Calculated properties

LAK on r²SCAN geometries predicts that an In atom (bonded to 5 O at 2.07 to 2.17 Å) in non-crystalline InGaZnO₄ formed by cooling at 3 kelvin per picosecond (defect-free, quenched sample 7) (remark: such values missed their lab check, which had only other elements; a learned potential made the glass) has a ¹¹⁵In nuclear quadrupole coupling constant (C_Q) of -135 MHz.